With HSE06, we obtain for sodalite-type tetracalcium trialuminate a net magnetic moment μ of 0.0 Bohr magnetons per atom.